DFT results

transition-state theory on ωB97M-V//r2SCAN+rVV10 gives the reaction C6H15OSi* + H2O → C6H16OSi + OH* at a full inhibitor layer of butyl(dimethylamino)dimethylsilane (bound by SiMe2(nBu)(NMe2) + H* → SiC6H15* + C2H7N; 2.5 per nm²) on amorphous HfO2 with 6.7 OH per nm² (1.19 nm² cell, gas at 10 Pa) (remark: r2SCAN+rVV10 missed its lab check on layers' densities and losses; one patch of a glass that a learned potential made; other bonds change too) a Arrhenius activation energy of desorption of the gaseous product (250 °C) of 1.26 eV and a log10 of the rate constant of desorption of the gaseous product in s⁻¹ (250 °C) of 7.5. transition-state theory on optB88-vdW//r2SCAN+rVV10 gives the reaction O-H* + Ni(dmap)2 → O-Ni(dmap)* + Hdmap (Ni(dmap)2 = bis(1-dimethylamino-2-propoxo)nickel) on amorphous SiO2 with 4.1 OH per nm² (1.45 nm² cell, gas at 10 Pa) (remark: not checked against measurements; one patch of a glass that a learned potential made; the slab has a lower form; with estimated vibrations) a Arrhenius activation energy of desorption of the gaseous product (250 °C) of 1.24 eV and a log10 of the rate constant of desorption of the gaseous product in s⁻¹ (250 °C) of 7.9. transition-state theory on optB88-vdW//r2SCAN+rVV10 gives the reaction C2H2N3* + H2 → triazole + H* at a full inhibitor layer of 1,2,4-triazole (bound by triazole → C2H2N3* + ½ H2; 5.6 per nm²) on clean TiN(100) (surface cell area 1.78 nm², p = 10 Pa) (remark: r2SCAN+rVV10 missed its lab check on layers' densities and losses) a Arrhenius activation energy of desorption of the gaseous product (250 °C) of 1.12 eV and a log10 of the rate constant of desorption of the gaseous product in s⁻¹ (250 °C) of 7.6. transition-state theory on optB88-vdW//r2SCAN+rVV10 predicts that the reaction O-H* + Hf(NMe2)4 → O-Hf(NMe2)3* + HNMe2 (Hf(NMe2)4 = tetrakis(dimethylamido)hafnium) at a full inhibitor layer of 3-hexyne (bound by hexyne + H* → C6H11*; 2.7 per nm²), less one molecule per cell, on amorphous WO3 with 4.1 × 10¹⁴ OH/cm² (model of W native oxide) (surface cell area 1.46 nm², p = 10 Pa) (remark: not checked against measurements; one patch of a glass that a learned potential made; other bonds change too; with estimated vibrations) has a Arrhenius activation energy of desorption of the gaseous product (250 °C) of 0.58 eV and a log10 of the rate constant of desorption of the gaseous product in s⁻¹ (250 °C) of 11.5. transition-state theory on r2SCAN+rVV10 predicts that the reaction N-H* + SiMe3(NMe2) → N-SiMe3* + HNMe2 (SiMe3(NMe2) = (dimethylamino)trimethylsilane) on θ-TaN(0001) slab with a complete layer of NH sitting where the next N atoms would be (surface cell area 0.89 nm², p = 10 Pa) (remark: not checked against measurements; a structure isn't fully relaxed) has a Arrhenius activation energy of desorption of the gaseous product (250 °C) of 0.35 eV, a log10 of the prefactor of desorption of the gaseous product in s⁻¹ (250 °C) of 15.9 and a log10 of the rate constant of desorption of the gaseous product in s⁻¹ (250 °C) of 12.5. transition-state theory on r2SCAN+rVV10 predicts that the reaction C3H9OSi* + H* → C3H10OSi at a full inhibitor layer of (dimethylamino)trimethylsilane (bound by SiMe3(NMe2) + H* → SiC3H9* + C2H7N; 2.3 per nm²) on hydroxylated rutile-type SnO2(110) with 4.7 μ1-OH and 4.7 μ2-OH per nm² (A = 1.29 nm² per cell) (remark: this method missed its lab check on layers' densities and losses; sensitive to the slab's thickness) has a Arrhenius activation energy of desorption of the gaseous product (250 °C) of 2.10 eV, a log10 of the prefactor of desorption of the gaseous product in s⁻¹ (250 °C) of 18.8 and a log10 of the rate constant of desorption of the gaseous product in s⁻¹ (250 °C) of -1.4. transition-state theory on r2SCAN+rVV10 predicts that the reaction Ru(dmpd)* + H2 → RuH* + Hdmpd on amorphous Si3N4 with 4.3 NH2 and 4.3 NH per nm², carrying the product of N-H* + Ru(dmpd)2 → N-Ru(dmpd)* + Hdmpd (1.16 nm² cell, gas at 10 Pa) (remark: not checked against measurements; its edge-sharing tetrahedra may be unusually reactive; one patch of a glass that a learned potential made; the precursor's own reaction is doubtful; the slab has a lower form) has a Arrhenius activation energy of desorption of the gaseous product (250 °C) of 2.20 eV, a log10 of the prefactor of desorption of the gaseous product in s⁻¹ (250 °C) of 20.0 and a log10 of the rate constant of desorption of the gaseous product in s⁻¹ (250 °C) of -1.2. transition-state theory on r2SCAN+rVV10 predicts that the reaction C4H10O3P* + H2 → BuPO3H2 + H* at a full inhibitor layer of butylphosphonic acid (bound by BuPO3H2 → PC4H10O3* + H*; 3.8 per nm²) on clean (001) surface of C54-type TiSi2 (surface cell area 1.57 nm², p = 10 Pa) (remark: this method missed its lab check on layers' densities and losses; may be too slow, as its settled product isn't used; the slab has a lower form) has a Arrhenius activation energy of desorption of the gaseous product (250 °C) of 3.04 eV, a log10 of the prefactor of desorption of the gaseous product in s⁻¹ (250 °C) of 20.4 and a log10 of the rate constant of desorption of the gaseous product in s⁻¹ (250 °C) of -8.8. transition-state theory on ωB97M-V//r2SCAN+rVV10 gives the reaction Ru(PhEt)(Et-chd) → Ru(PhEt)* + Et-chd (Ru(PhEt)(Et-chd) = (1-ethyl-1,4-cyclohexadiene)(ethylbenzene)ruthenium) on Al2O3 (amorphous, bare surface) (surface cell area 1.11 nm², p = 10 Pa) (remark: not checked against measurements; one patch of a glass that a learned potential made) a Arrhenius activation energy of desorption of the gaseous product (250 °C) of 0.98 eV and a log10 of the rate constant of desorption of the gaseous product in s⁻¹ (250 °C) of 7.3. transition-state theory on rev-vdW-DF2//r2SCAN+rVV10 gives the reaction CH3O3S* + H2 → MeSO3H + H* at a full inhibitor layer of methanesulfonic acid (bound by MeSO3H → CH3SO3* + ½ H2; 5.9 per nm²) on bare molybdenum(110) (surface cell area 1.54 nm², p = 10 Pa) (remark: r2SCAN+rVV10 missed its lab check on layers' densities and losses; with estimated vibrations) a Arrhenius activation energy of desorption of the gaseous product (250 °C) of 1.02 eV and a log10 of the rate constant of desorption of the gaseous product in s⁻¹ (250 °C) of 7.8. transition-state theory on ωB97M-V//r2SCAN+rVV10 predicts that the reaction MoH(C5H5)2* + H2 → MoH2(C5H5)2* + H* (with that H on an atom that held the fragment, and then MoC10H12 leaves to the gas) on a-Ta2O5 (4.7 OH/nm²) bearing O-MoH(C5H5)2* formed by O-H* + Cp2MoH2 → O-MoH(C5H5)2* + H2 (surface cell area 1.27 nm², p = 10 Pa) (remark: not checked against measurements; one patch of a glass that a learned potential made; the precursor's own reaction is doubtful; the slab has a lower form) has a Arrhenius activation energy of desorption of the gaseous product (250 °C) of 1.31 eV and a log10 of the rate constant of desorption of the gaseous product in s⁻¹ (250 °C) of 5.9. transition-state theory on optB88-vdW//r2SCAN+rVV10 gives the reaction O-H* + Ru(EtCp)2 → O-Ru(EtCp)* + EtCpH (Ru(EtCp)2 = bis(ethylcyclopentadienyl)ruthenium) at a full inhibitor layer of pyridine (bound by pyridine → C5H4N* + H*; 2.0 per nm²) on amorphous MoO3 with an OH density of 4.1 nm⁻², as a model of native Mo oxide (surface cell area 1.46 nm², p = 10 Pa) (remark: not checked against measurements; a structure isn't fully relaxed; its electronic state is in doubt; one patch of a glass that a learned potential made; with estimated vibrations) a Arrhenius activation energy of desorption of the gaseous product (250 °C) of 1.12 eV and a log10 of the rate constant of desorption of the gaseous product in s⁻¹ (250 °C) of 7.9. transition-state theory on r2SCAN+rVV10 gives the reaction C4H10N* + H2 → BuNH2 + H* at a full inhibitor layer of butylamine (bound by BuNH2 → C4H10N* + ½ H2; 2.5 per nm²) on bare ruthenium(0001) (surface cell area 1.57 nm², p = 10 Pa) (remark: this method missed its lab check on layers' densities and losses) a Arrhenius activation energy of desorption of the gaseous product (250 °C) of 1.41 eV, a log10 of the prefactor of desorption of the gaseous product in s⁻¹ (250 °C) of 18.2 and a log10 of the rate constant of desorption of the gaseous product in s⁻¹ (250 °C) of 4.6. transition-state theory on r2SCAN+rVV10 predicts that the reaction Ge-H* + MoOCl4 → Ge-MoOCl3* + HCl on H/Si0.5Ge0.5(100)-(2×1) (two H per dimer, one on each atom) (surface cell area 1.22 nm², p = 10 Pa) (remark: not checked against measurements; one random arrangement of the alloy; with estimated vibrations) has a Arrhenius activation energy of desorption of the gaseous product (250 °C) of 0.17 eV, a log10 of the prefactor of desorption of the gaseous product in s⁻¹ (250 °C) of 13.9 and a log10 of the rate constant of desorption of the gaseous product in s⁻¹ (250 °C) of 12.3. transition-state theory on optB88-vdW//r2SCAN+rVV10 gives the reaction RuEt(CO)2* + H2 → RuH(CO)2* + C2H6 on hydroxylated monoclinic ZrO2(-111), with 4.5 bridging OH per nm², carrying the product of O-H* + RuCpEt(CO)2 → O-RuEt(CO)2* + CpH (surface cell area 1.33 nm², p = 10 Pa) (remark: not checked against measurements; the reference surface relaxed to a lower form) a Arrhenius activation energy of desorption of the gaseous product (250 °C) of 0.29 eV and a log10 of the rate constant of desorption of the gaseous product in s⁻¹ (250 °C) of 11.5. transition-state theory on ωB97M-V//r2SCAN+rVV10 predicts that the reaction O-H* + Hf(MeCp)2Me(OMe) → O-Hf(MeCp)2Me* + MeOH (Hf(MeCp)2Me(OMe) = methoxo(methyl)bis(methylcyclopentadienyl)hafnium) on amorphous InGaZnO4 with 6.9 OH per nm² (1.16 nm² cell, gas at 10 Pa) (remark: not checked against measurements; one patch of a glass that a learned potential made; the slab has a lower form; with estimated vibrations) has a Arrhenius activation energy of desorption of the gaseous product (250 °C) of 1.12 eV and a log10 of the rate constant of desorption of the gaseous product in s⁻¹ (250 °C) of 6.3.